First-principles data

TaNbN2Cl2 (Pmmn) | r2SCAN+rVV10, from the optical spectrum | plasma energy of the free electrons 3.92 eV
Cs2Bi2ZrO6 (R-3m) | hybrid DFT (HSE06) | calculated band gap 4.4 eV
BaMg3In (I4mm) | DFT (r2SCAN) | density 3.48 g/cm³ | energy above competing phases 62 meV/atom | cohesive energy 2.12 eV/atom | states at Fermi level 0.57 per eV per atom
Li2AlB2 (R-3m) | DFT-PBE | magnetic moment 0.0 μB per atom
Zr5CdBi3 (P63/mcm) | a learned potential, quasi-harmonic to first order, on a structure that the potential relaxed and DFT didn't | thermal expansion along c at 300 K by a learned potential 9.5 10⁻⁶/K
Cs2Se (Pnma) | r2SCAN+rVV10 | density-of-states mass of the electrons 0.30 mₑ | electron mass in the lightest direction 0.30 mₑ | electron mass in the heaviest direction 0.33 mₑ | electrons' distance to the next band at their edge 0.39 eV | density-of-states mass of the holes 3.85 mₑ | hole mass in the lightest direction 1.82 mₑ
AgC2N3 (P3121) | r2SCAN+rVV10 | static dielectric constant 8
Lu4Nb3O12(AsO4) (P1) | DFT (r2SCAN) | formation energy -3.2 eV per atom
LiCaBi (Pnma) | DFT (r2SCAN) | calculated band gap 0.9 eV
BiAlBr6 (R3) | r2SCAN+rVV10 | formation energy -1.0 eV per atom
RbTlCl2 (Fm-3m) | hybrid DFT (HSE06) | calculated band gap 4.8 eV
RbNbO3 (P-1) | the static χ⁽²⁾, static, by perturbation theory | largest static d for like polarisations 0.00 pm/V | powder-averaged static d 0.00 pm/V
Ga2GeO5 (P-1) | an optimally tuned hybrid with spin-orbit coupling | calculated band gap 5.6 eV
K2SnAs2 (Ibam) | r2SCAN, of the electrons alone, at long wavelengths | birefringence 0.606 | refractive index 2.464
CuSnCl3 (R3c) | r2SCAN+rVV10 | formation energy -0.9 eV per atom
Y6B7F6 (C2/m) | r2SCAN+rVV10, from the optical spectrum | plasma energy of the free electrons 3.84 eV
AlSnF5 (P4) | DFT (r2SCAN) | volume 14 Å³ per atom
RbW4S8 (P-6m2) | r2SCAN+rVV10 | density 5.91 g/cm³ | energy above competing phases 39 meV/atom | cohesive energy 5.45 eV/atom | states at Fermi level 0.27 per eV per atom
Sc2CoSi (Fm-3m) | DFT (r2SCAN) | density 4.41 g/cm³ | energy above competing phases 106 meV/atom | cohesive energy 4.90 eV/atom | states at Fermi level 0.31 per eV per atom
ScTiTaO6 (Cmmm) | DFT (r2SCAN) | density 6.01 g/cm³ | cohesive energy 7.14 eV/atom
KSnBr3 (R-3) | r2SCAN+rVV10 | volume 38 Å³ per atom
LiSn (P4/mmm) | r2SCAN+rVV10 | density 5.10 g/cm³ | energy above competing phases -21 meV/atom | cohesive energy 2.89 eV/atom | states at Fermi level 0.30 per eV per atom
NaSiBO4 (R3c) | r2SCAN+rVV10 | magnetic moment 0.0 μB per atom
LuMgNiAl3 (Cmcm) | DFT (r2SCAN) | phonon-limited resistivity at 300 K along the best direction in r2SCAN 8.10 μΩ cm | ratio of the highest to the lowest resistivity by direction in r2SCAN 3.37 | phonon-limited resistivity at 77 K by Ziman's formula 1.93 μΩ cm | rise of the phonon-limited resistivity with temperature at 300 K in r2SCAN 0.377 % per K | Drude lifetime of the electrons at 300 K in r2SCAN 16.5 fs | plasma energy in r2SCAN 4.62 eV